First-principles data

Task: estimate the PBEsol result for the (010) surface of FeNiB2 (Pmc21) (3.9 Å film) (remark: doubtful).
Answer: average DOS within approximately ±0.2 eV of the Fermi level 1.124 states/eV per atom

Q: What does PBE give for the (110) face of Mo (4.5 Å film)?
A: The average DOS within approximately ±0.2 eV of the Fermi level is 1.005 states/eV per atom.

Task: estimate the PBEsol result for a two-dimensional structure of 3R-NbSe₂ (1 layer).
Answer: average DOS within approximately ±0.2 eV of the Fermi level 0.882 states/eV per atom

Q: What does r²SCAN give for the (110) face of VMoNi₄ (C2/m) (4.9 Å film)?
A: The average DOS within approximately ±0.2 eV of the Fermi level is 1.333 states/eV per atom.

Task: estimate the r²SCAN result for the (010) face of TaWN₂ (Cm) (4.5 Å film).
Answer: average DOS within approximately ±0.2 eV of the Fermi level 0.232 states/eV per atom

Task: estimate the LDA result for a (0001) film of Mn3Ir (about 8 Å thick).
Answer: average DOS within approximately ±0.2 eV of the Fermi level 1.133 states/eV per atom

Task: estimate the LDA result for VTaC2 (P4/mmm).
Answer: average DOS within approximately ±0.2 eV of the Fermi level 0.511 states/eV per atom and average electron speed at the Fermi level 5.119 10⁵ m/s

Q: What does rev-vdW-DF2 give for the (100) surface of Pt2Mo-type VNi2 (Immm) (7.5 Å film)?
A: The average DOS within approximately ±0.2 eV of the Fermi level is 1.084 states/eV per atom.